NbVO5 (niobium vanadium oxide) [Pnma], (001)-plane biaxial strain: +1.2% by MACE-MPA-0+D3(BJ) (machine-learned potential) -> energy relative to the unstrained structure 2.234 meV per atom, mean biaxial stress (tension positive) 1.726 GPa
3R graphite (carbon), (0001)-plane biaxial strain: -1% by r2SCAN+rVV10 -> energy relative to the unstrained structure 7.409 meV per atom, mean biaxial stress (tension positive) -13.55 GPa